- PtPdZn4, (100) film, about 8 Å thick (on the ordered crystal's own axes), with Ag for the outermost Zn: DFT-PBEsol average distance from each atom to its closest neighbor 2.648 angstrom, thickness between the outermost atoms 7.063 angstrom, distance from a substituent to the closest unsubstituted atom of the slab 2.782 angstrom